First-principles data

Compound	Symmetry	Method	Formation energy from the elements [eV atom⁻¹]
tetragonal GeSiCSn	P$\bar{4}$m2, #115	r²SCAN+rVV10	0.49